1. Al4NPAs2 [Pm]: PBEsol Debye temperature from elastic constants 457.2 K
2. InGaBAs3 [Cm]: r²SCAN+rVV10 average electron effective mass 0.26 mₑ
3. In2Al3GaAs4P2 [Cm], at 3 GPa: r²SCAN theoretical direct band gap 1.209 eV
4. ZrSc2Pt3Pd3In3 [#44], -2% biaxial strain in the (100) plane: PBEsol density of electronic states g(E) within roughly 0.4 eV on either side of the Fermi level 0.509 states/eV per atom, E_strain 10.97 meV atom⁻¹, mean biaxial stress (tension positive) -5.336 GPa
5. Al2LaInSi (aluminum lanthanum indium silicide) [#107]: HSE06 theoretical band-gap energy 0.00 eV
6. Hf2SbAsBi2 [P4mm]: HSE06 excess enthalpy over a mechanical mixture of P4/nmm HfAsBi and P4/nmm HfSbBi 33.47 meV atom⁻¹
7. MoPt2-type WPt2, +1% biaxial strain in the (001) plane: r²SCAN+D3(BJ)-ATM cell volume per atom 15.3 Å3/atom
8. intermetallic SrCa2LaRh [#123]: PBEsol (remark: without LO-TO splitting) top zone-centre optical mode 195 cm^-1
9. Au2SiSe3 [#36]: HSE06+D3 theoretical direct band gap 2.362 eV
10. Cs2Li3H5 [C2/m]: r²SCAN+D4 average electron effective mass 0.78 mₑ
11. ordered Mo0.5W0.5GeSi [#12]: PET-MAD-S 1.6 (machine-learned potential) E_form -0.15 eV atom⁻¹
12. NaCuZnSnSe4 [#82]: vdW-DF-C09 cell volume per atom 26.1 Å3/atom
13. BiSBr [#2]: AFQMC crystal binding energy relative to isolated atoms 2.953 eV atom⁻¹
14. LaTeCl [Pmmn]: r²SCAN+D3(BJ) theoretical band-gap energy 2.24 eV
15. BaSrCu2S2F2 [P4mm]: BEEF-vdW stiffness matrix element C13 41.31 GPa, stiffness matrix element C33 83.32 GPa, stiffness matrix element C44 31.17 GPa, ν (Hill average) 0.292, aggregate compressional wave velocity V_P 4.291 km s⁻¹, polycrystalline shear wave velocity 2.326 km s⁻¹
16. ZnO (zinc oxide) [#186], -0.5% biaxial strain in the (11-20) plane: r²SCAN (remark: without LO-TO splitting) top zone-centre optical mode 566 cm^-1